First-principles data

RbMo3Te3 (0001) (space group P6_3/m), 11.4 Å thin film by DFT (PBE) (remark: doubtful: it includes the strain energy of another functional's geometry) → surface energy 0.65 J/m²
Si3C2Ge (110) (space group C222_1), 13.6 Å thin film by PW91 (remark: doubtful: it includes the strain energy of another functional's geometry) → surface energy 1.12 J/m²
hafnium titanate (110) (space group Pmc2_1), 10.7 Å thin film by DFT (PBEsol) → surface energy 0.51 J/m²
ZrTi3O8 (space group Cmmm), (010) surface, 9.8 Å film by rigid-ion Morse (force field) → surface energy 1.85 J/m²
Heusler MnAu2Al (110), 9.0 Å thin film by MACE-MPA-0 (machine-learned potential) → surface energy 0.84 J/m²
Sn2SSe (100) (space group Pmn2_1), 8.2 Å thin film by SCAN (remark: doubtful: it includes the strain energy of another functional's geometry) → surface energy 0.40 J/m²
cobalt monoboride (001) (space group Pnma), 3.9 Å thin film by DFT (PBEsol) → surface energy 3.49 J/m²
monoclinic indium germanate (110), 5.3 Å thin film by SevenNet-l3i5 (machine-learned potential) → surface energy 0.80 J/m²
YbSi (001) (space group Cmcm), 11.5 Å thin film by DFT (PBEsol) → surface energy 1.02 J/m²
sodium telluride (110) (space group Fm-3m), 15.5 Å thin film by DFT (PBE) → surface energy 0.27 J/m²
ScInGa2O6 (10-10) (space group P-3m1), 11.5 Å thin film by SevenNet-l3i5 (machine-learned potential) → surface energy 0.92 J/m²
VNbS4 (010) (space group Cmmm), 16.6 Å thin film by DFT-LDA (remark: doubtful: it includes the strain energy of another functional's geometry) → surface energy 0.50 J/m²
monoclinic hafnium oxide (001) (space group P2_1/c), 5.3 Å thin film by r2SCAN meta-GGA → surface energy 1.46 J/m²
monoclinic KO3Cl (010), 5.6 Å thin film by MACE-MPA-0 (machine-learned potential) → surface energy 0.27 J/m²
trigonal barium disilicide (11-20) (space group P-3m1), 6.1 Å thin film by DFT (PBE) → surface energy 0.54 J/m²
MnFe3 (010) (space group Cmmm), 7.9 Å thin film by SevenNet-l3i5 (machine-learned potential) → surface energy 1.83 J/m²